Simulation summary

## product complex of the gas-phase abstraction Rh(acac)(cod) + OH → Rh(cyclo[CH2CH2CHCHCH2CHCHCH])(acac) + H2O, doublet; acac: acetylacetonate, cod: 1,5-cyclooctadiene
ωB97X-D3(BJ) results
ΔS with respect to the free reactants at 298 K and 1 bar: -102.5 J/(mol K)
total Hirshfeld charge of the reactant 1 fragment: 0.18 e
net spin population on the first reactant fragment: 1.00

## CH3NHCH* ⟶ CH3NHC* + H* at the Si-terminated (011) facet of RhSi (MnP structure type, lattice constants b < a < c)
r2SCAN+rVV10//rev-vdW-DF2 results
remark: not checked against measurements
energy change of the surface reaction, each species adsorbed on its own: 0.51 eV

## homogeneous gas-phase protolytic reaction between NbBr5 and HCOOH producing Nb(HCOO)Br4 and HBr
transition-state theory with Eckart tunneling on PBE0-D3(BJ)//ωB97X-D3(BJ) results
remark: the same calculation in ωB97M-V missed its lab check on rates
log10 k_HPL at 100 °C (k in cm³/molecule/s): -16.0
log10 k_HPL at 200 °C (k in cm³/molecule/s): -15.6
log10 k_HPL at 300 °C (k in cm³/molecule/s): -15.3
log10 k_HPL at 400 °C (k in cm³/molecule/s): -15.0

## gaseous InCl2(OSiMe3)⁺, doublet, cation of: dichloro(trimethylsiloxo)indium
ωB97X-D3(BJ) results
zero-point energy: 3.147 eV

## abstraction In(CH3)3(g) + OH(g) → In(CH2)(CH3)2(g) + H2O(g)
PBE0-D3(BJ)//ωB97X-D3(BJ) results
remark: the same calculation in ωB97M-V missed its lab check on activation energies
enthalpy barrier at 298 K with respect to the free reactants on the doublet potential energy surface: -62.2 kJ/mol

## cubic tungsten in Im-3m, strained along the (100) plane normal, no lateral cell relaxation
r2SCAN meta-GGA results
remark: past the first instability in r2SCAN
elastic strain energy per atom under a tensile strain of 18%: 585.4 meV atom⁻¹
elastic strain energy per atom under a tensile strain of 21%: 741.9 meV atom⁻¹
elastic strain energy per atom under a tensile strain of 24%: 905.3 meV atom⁻¹
elastic strain energy per atom under a tensile strain of 27%: 1073.3 meV atom⁻¹
elastic strain energy per atom under a tensile strain of 30%: 1243.6 meV atom⁻¹
elastic strain energy per atom under a tensile strain of 33%: 1413.1 meV atom⁻¹

## cubic rhodium in Fm-3m, suspended (110)-oriented film, 0.67 nm in thickness,, 5 layers of atoms, upper face decorated with ordered hydrogen adatoms at an areal density of 9.8 nm⁻²
RPBE on rescaled r2SCAN geometries results
remark: this method missed its lab check on elements' work functions
electron work function W, mean of the top and bottom sides: 4.47 eV

## the reaction HCO* → CH* + O* on Mo(111)
optB88-vdW//rev-vdW-DF2 results
remark: the same calculation in rev-vdW-DF2 missed its lab check
energy barrier for the surface reaction from the adsorbed initial state: 0.43 eV

## reaction of the GeO2 model cluster Ge(OH)3-OGe(OH)3 with two molecules of HF in water that breaks the Ge–O bond, 3 additional explicit water molecules, 1 M preassociated etchant, associative pathway
B3LYP-D4/C-PCM results
remark: this method missed its lab check
free-energy increase ΔG at 25 °C between the two states identified by ωB97M-V as setting the barrier: 26.7 kJ/mol

## amorphous In-Zn-O with In:Zn = 1:1, O atom (neighbours Zn at 1.87 Å (which has 4 O), Zn at 1.91 Å (4 O), In at 2.00 Å (5 O)), quenched, defect-free, sample ID 1, 1 eV broadening applied, energy calibrant: measured ZnO peak
LAK with a full core hole on r2SCAN geometries results
remark: such values missed their lab check; a learned potential made the glass
X-ray absorption onset E_onset at the O K edge (0.25 Mb criterion): 531.32 eV
intensity-weighted mean energy of the O K-edge absorption (528–548 eV): 538.55 eV
1st peak energy in O K-XANES (of 4 peaks): 535.2 eV
O K-edge absorption peak energy (2nd of 4 peaks): 537.8 eV
O K-edge absorption peak energy (3rd of 4 peaks): 540.5 eV
location of the 4th of 4 maxima in the O K-edge absorption cross-section: 545.1 eV

## (11-20)-cut slab of B4 (wurtzite, P63mc) GaN with 10 cationic layers and vacuum on both sides, 4 H2O adsorbed on each surface per 29 Å² cell
r2SCAN+rVV10 results
remark: not checked against measurements
E − E(bulk P63mc wurtzite + free H2O) at 0 K: -279.1 meV per cation

## HfO2:Ca (3.12 cat%) in the monoclinic P21/c phase with compensating V_O on 1.56% of sites, Hf31CaO63 SQS supercell, one configuration, matched to the polar phase's (111) plane at +3% biaxial strain, own lowest-energy orientation
r2SCAN+rVV10 results
remark: not checked against measurements
energy referenced to the polar Pca21 film: -46.0 meV per formula unit

## amorphous In-Ga-O with In:Ga = 3:1, O atom (bonded to 1 In and 2 Ga; 2.80 Å from the defect) at an O vacancy holding one H (charge +1; as H on metal; the missing O was bonded to 1 In and 2 Ga; nearest metals Ga at 1.7 Å, In at 2.2 Å, Ga at 2.4 Å, Ga at 2.7 Å and Ga at 3.5 Å)
r2SCAN meta-GGA results
remark: such values missed their lab check; a learned potential made the glass
¹⁷O C_Q: 5.14 MHz
EFG asymmetry parameter η: 0.37

## TiSi2 in Fddd, dissolved Ga, rich limits set by the pure elements or spontaneous vacancies, ignoring other compounds
RPBE on r2SCAN geometries results
remark: not checked against measurements
Ti-rich equilibrium activation enthalpy of interstitial diffusion, with its most stable site as the zero of energy: 3.44 eV
Si-rich equilibrium activation enthalpy of interstitial diffusion, with its most stable site as the zero of energy: 2.67 eV

## monoclinic zirconia in P21/c, substitutional Mo on the Zr site (MoZr), N↑ − N↓ equivalent to 2 μB at q = 0 and 3 μB at q = -1
r2SCAN meta-GGA results
offset ΔQ of the potential energy curve minima for charge states 0 and -1: 2.90 amu^½ Å
peak atomic displacement for the 0/-1 charge-state pair: 0.31 Å

## shorted PbTiO3 FeCAP (P4mm phase, (001) orientation) with RuO2-terminated SrRuO3(001) on both sides, single-domain PbO-terminated slab at -1% biaxial misfit strain, 17 cation layers thick, cubic perovskite SrRuO3 constrained to the slab's in-plane lattice, abrupt contacts
spin-polarized r2SCAN+rVV10 on geometries relaxed without spin results
remark: the same calculation in HSE06 missed its lab check; sensitive to spin; carriers spilled into the film in r2SCAN+rVV10, so barriers and fields reflect a pinned band edge, not the interface
electron barrier height for polarization directed away from the interface: 1.32 eV
φ_Bn at the interface where P points from the film into the electrode: -0.09 eV
hole injection barrier at the electrode from which the polarization points away: 0.68 eV
hole barrier Φ_h at the interface with positive bound polarization charge: 2.09 eV

## β-Si3N4 in P63/m, Mn on Si's site
DD-RSH-CAM results
remark: less sure for a partly filled d or f shell; a charge may not be stable; the carriers may be the host's own; this method missed its lab check
(3+/2+) thermodynamic transition level above the valence band edge: 0.22 eV
(3+/2+) thermodynamic transition level below the conduction band edge: 6.66 eV
(2+/+) thermodynamic transition level above the valence band edge: 0.41 eV
(2+/+) thermodynamic transition level below the conduction band edge: 6.47 eV

## hexagonal tantalum nitride in P-6m2, unsupported nanowire of diameter 0.87 nm with its axis along [0001], made, Ta8N8 per period, 16 atoms in total
RPBE on rescaled r2SCAN geometries results
maximum magnetic moment per atomic site: 0.38 Bohr magnetons
lowest site magnetic moment (largest moment taken as positive): -0.30 Bohr magnetons
net magnetic moment per 16-atom cell (sum of atomic moments): 0.25 Bohr magnetons

## ScAl7N8 in Cm, Mg on Sc's site, an ordered alloy
r2SCAN with HSE06 band edges + a polaron self-interaction correction results
remark: may be too deep; the host's gap may be too narrow; this method missed its lab check
(0/-) thermodynamic transition level above the valence band edge: 1.21 eV
(0/-) thermodynamic transition level below the conduction band edge: 4.13 eV

## single Mg adatom on bare α-quartz SiO2(0001), closed by siloxane bridges
transition-state theory on HSE06//r2SCAN+rVV10 results
remark: the same calculation in r2SCAN+rVV10 missed its lab check on barriers; the prefactor is assumed, and may be tenfold off; only a scale, as the barrier is under 3 kT
Γ_hop per path in the easiest direction at 25 °C: 5.5e+12 s⁻¹
Γ_hop per path in the easiest direction at 100 °C: 7.1e+12 s⁻¹
Γ_hop per path in the easiest direction at 250 °C: 1e+13 s⁻¹
Γ_hop per path in the easiest direction at 400 °C: 1.3e+13 s⁻¹

## Ru at the fcc Ir Σ5 (310)[001] symmetric tilt GB, solute coverage of one atom per 0.94 nm²
RPBE results
remark: only its sign in r2SCAN was checked against measurements
Δ(2γ_int) per solute atom in the Rice-Wang model, solute at its most stable site on either fracture surface (negative = embrittling): 0.01 eV

## amorphous In-Ga-Zn oxide (In:Ga:Zn = 2:1:2), Zn atom (neighbours O at 1.93, 2.03, 2.05 and 2.14 Å; H at 1.79 Å; nearest metal Zn at 2.88 Å; 1.79 Å from the defect) at interstitial H (charge -1; as H on metal; nearest metals Zn at 1.8 Å, In at 1.8 Å, Zn at 3.0 Å, Ga at 3.0 Å and In at 3.0 Å)
LAK ΔSCF on r2SCAN geometries results
remark: not checked against measurements; a learned potential made the glass; usually not the lowest form at this charge; includes a lasting rearrangement of the glass; without the cell's charged background, about 0.2 eV higher per unit of positive charge
Zn 2p chemical shift in binding energy, referenced to the average of all Zn sites in the defect-free film: -0.12 eV

## pristine TiN(100), reaction Ru(EtCp)(dmpd) → Ru(EtCp)* + dmpd* (Ru(EtCp)(dmpd) = (2,4-dimethylpentadienyl)(ethylcyclopentadienyl)ruthenium) at a full inhibitor layer of acetic acid (bound by AcOH → C2H3O2* + ½ H2; 5.6 per nm²), A = 1.78 nm² per cell
optB88-vdW//r2SCAN+rVV10 results
remark: not checked against measurements; from a constrained structure, not a true saddle; its electronic state is in doubt
E_a from the adsorbed state: 7.11 eV

## gaseous Ag(MeCp), name: (methylcyclopentadienyl)silver
binary-encounter-Bethe (BEB) theory on Hartree-Fock orbitals with an ωB97M-V threshold results
remark: not checked against measurements; Hartree-Fock's electronic state may differ from DFT's
total electron-impact ionization cross section at 50 eV: 19.0 Å²
total electron-impact ionization cross section at 70 eV: 19.9 Å²
total electron-impact ionization cross section at 100 eV: 19.3 Å²
total electron-impact ionization cross section at 200 eV: 15.5 Å²
total electron-impact ionization cross section at 500 eV: 9.21 Å²
total electron-impact ionization cross section at 1000 eV: 5.62 Å²

## one V atom on free-standing graphene with a divacancy
RPBE on r2SCAN+rVV10 geometries results
remark: not checked against measurements; leaving the opening costs more
barrier to cross the sheet from its landing position: 1.04 eV

## reaction in which peracetic acid oxidizes the Ge–Si bond of the SiGe model cluster Ge(SiH3)2F–SiH3 in water, stepwise oxidation mechanism, 3 additional explicit waters, etchant concentration 1 mol/L
ωB97M-V/SMD//B3LYP-D4 results
remark: this method missed its lab check; ωB97M-V's barriers for Ge and SiGe are far above those from measured etch rates
largest free energy barrier at 25 °C measured from the reactants or any preceding minimum: 84.9 kJ/mol
log10(k_Eyring/s⁻¹) per bond at 25 °C with 1 mol/L etchant: -2.1
Eyring log(k_2/M⁻¹ s⁻¹) per bond at 25 °C and infinite dilution: -2.1

## the gas-phase dissociative ionization e⁻ + Ag(C2H4) → Ag⁺ + C2H4 + 2 e⁻
PBE0-D3(BJ)//ωB97X-D3(BJ) results
remark: not checked against measurements
thermodynamic energy threshold E_thr at 0 K: 7.73 eV

## gaseous Mo(CO)5(PMe3), name: pentacarbonyl(trimethylphosphine)molybdenum
ωB97M-V without VV10//ωB97X-D3(BJ) results
remark: not checked against measurements
mean static electronic polarizability ⟨α⟩: 27.7 Å^3

## (0001)-oriented α-Al2O3 with a hydroxylated surface (15.3 bridging OH sites/nm²), band of the O-H stretch of hydrogen-bonded OH bonded to two Al (7 modes per cell), in-plane cell area of 1.4 nm²
r2SCAN+rVV10 results
remark: such values missed their lab check in r2SCAN+rVV10
harmonic freq. (intensity-weighted avg.): 3577 cm-1
harmonic wavenumber ν̃ of the deuterated analogue (D instead of H): 2604 cm-1

## gas-phase electron-impact dissociative ionization e + MoHCl → MoH⁺ + Cl + 2e
r2SCAN-D4//ωB97X-D3(BJ) results
remark: not checked against measurements
thermodynamic energy threshold E_thr at 0 K: 11.82 eV

## reaction Ir(Me-amd)(CO)* → Ir(CO)* + Me-amd* on Si-terminated IrSi(011) (axes b < a < c), Me-amd: N,N'-dimethylacetamidinate
optB88-vdW//rev-vdW-DF2 results
remark: the same calculation in rev-vdW-DF2 missed its lab check
energy barrier for the surface reaction from the adsorbed initial state: 0.48 eV

## amorphous multicomponent oxide with In, Ga and Zn cations in a mole ratio of 1:2:1, O atom (bonded to 1 In, 1 Ga and 1 Zn; 3.60 Å from the defect) at an O vacancy (charge +2; the missing O was bonded to 2 Ga and 1 Zn; nearest metals Zn at 2.2 Å, Ga at 2.3 Å, Ga at 2.3 Å, Ga at 3.0 Å and Ga at 3.2 Å)
r2SCAN meta-GGA results
remark: such values missed their lab check; a learned potential made the glass
¹⁷O C_Q: 4.31 MHz
EFG asymmetry parameter η: 0.78